DFT-r2SCAN predicts that Mg_W substitutional defect in amorphous W50Si20N30 (average over sites) (remark: a learned potential made the glass) has a Bader charge of Mg of 1.67 e, a Bader volume of Mg of 4.9 Å³, a magnetic moment of Mg of 0 μB and a distance from Mg to its nearest atom of 2.04 Å.
r²SCAN on r²SCAN+rVV10 geometries gives a surface Mg atom (bonded to 3 O, and to F of the adsorbate; 0.6 Å above the adsorbate-free surface's top heavy atom) beside reacted XeF2 (split into Xe (with no bond to the surface) and 2 × F (on Mg)) on bare, unpassivated (100) MgO (adsorption density 0.71 nm⁻²) (remark: other products may be lower) a Bader charge of Mg (ground state) of 1.69 e and a Bader charge of Mg (with the core hole, counting its charge) of 2.27 e.
DFT-r2SCAN predicts that amorphous SiOCN with 11% H and one added Mg atom (charge +1 e, most stable site in each amorphous cell, cell-averaged) (remark: the glass is a bond-switching model; charge or spin leaves the guest in some cells) has a Bader charge of Mg of 1.54 e and a net spin moment of 1 μB.